Zr2Zn (I4/mmm); r2SCAN+rVV10; density: 6.79 g/cm³; energy above competing phases: 22 meV/atom; cohesive energy: 4.74 eV/atom; states at Fermi level: 0.95 per eV per atom
Mg5SeS4 (I4/mmm); r2SCAN+rVV10; net magnetic moment: 0.00 μB/atom
Sr3WO6 (P21/c); HSE; calculated least direct gap: 4.74 eV; calculated band gap with spin-orbit coupling: 4.50 eV
Hf6CN2 (P-31m), (10-10) surface; GGA-PBEsol; surface energy: 2.32 J/m2
Zr6N (P-31m), (10-10) slab; r²SCAN; work function: 3.09 eV
Pt2Ga (Pmma), (0 1 2) slab; r²SCAN; work function: 5.12 eV
Mg24Zn7MoTe32 (P-42m); r2SCAN+rVV10 (remark: the magnetic order is undecided); largest atomic moment: 2.80 μB; magnetisation: 0.02 T; lead of parallel spins over the best other order: 0.0 meV per magnetic atom
monoclinic lanthanum oxyorthosilicate; r²SCAN; energy of the cheapest swap of two unlike atoms: 4.80 eV
ThCu5Al7 (Imm2); r²SCAN; root-mean-square Fermi velocity: 6.18 10⁵ m/s; plasma frequency along a: 4.45 eV; plasma frequency along b: 3.75 eV; plasma frequency along c: 3.27 eV
LaSbO4 (lanthanum orthoantimonate) (Cmc21), no spin; r²SCAN; density: 6.59 g/cm³; cohesive energy: 5.54 eV/atom
NaAsS2 (P21/c); r²SCAN; density: 2.85 g/cm³; energy above competing phases: -42 meV/atom; cohesive energy: 3.17 eV/atom; vs experiment: density 2.86 g/cm³ (monoclinic, directly measured density)
NaHg2O2I (P6222); r²SCAN; formation energy: -0.82 eV/atom